DFT results

compound; system; functional; remark; core-level C 1s binding-energy shift (relative to C bonded to 3 H and C in gaseous HNEtMe) [eV]
a-SiO2 with OH coverage of 4.1 nm⁻²; "C atom (in C3H10N, which has no bond to the surface; bonded to 3 H and C) of reacted HNEtMe (turned into C3H10N (with H from the slab, with no bond to the surface)), coverage 0.69 per nm²"; PBEsol ΔSCF on r2SCAN+rVV10 geometries; "not checked against measurements; one small patch, and a learned potential made the glass; the surface is metastable, as it has a lower form; other products may be lower"; 0.24